First-principles data

With PBEsol, we obtain for La2 O6 Sn1 Sr1 in P21/c a computed largest energy gap near the Fermi level of 1.840 eV and a computed E_LUMO − E_HOMO of 1.840 eV. With HSE06, we obtain for a chlorine-on-oxygen substitution (Cl(O)) (6-fold site) in Gd1 K1 Na1 O5 Ta1 in P4/nmm (1 of 20 replaced) a computed largest energy gap near the Fermi level of 2.475 eV, a computed E_LUMO − E_HOMO of 1.760 eV, a total spin magnetic moment of the cell of 27 μ_B and a maximum local spin moment of 6.953 μ_B.